Calculated properties

When NiRu₃Y₂ in R3̄m is calculated with PBEsol, the N(E) within ~0.2 eV of E_F is 0.723 states/eV per atom. We ran PBEsol on ordered W₀.₂₅Mo₀.₇₅N in C2/m (-1.2% (100) biaxial strain) and found that its N(E) within ~0.2 eV of E_F is 0.452 states/eV per atom, its strain-induced change in total energy is 6.907 meV per atom and its direction-averaged in-plane stress σ_ip (positive for tension) is -9.034 GPa. We ran revPBE on Cu₃Co in Cmmm and found that its N(E) within ~0.2 eV of E_F is 0.659 states/eV per atom, its Fermi velocity averaged over the Fermi surface is 4.099 10⁵ m/s, its DOS spin polarization near E_F is -49.63 % and its largest atomic spin magnetic moment is 1.600 Bohr magnetons. We ran PBE on ScAs in Fm3̄m (16 GPa) and found that its N(E) within ~0.2 eV of E_F is 0.134 states/eV per atom.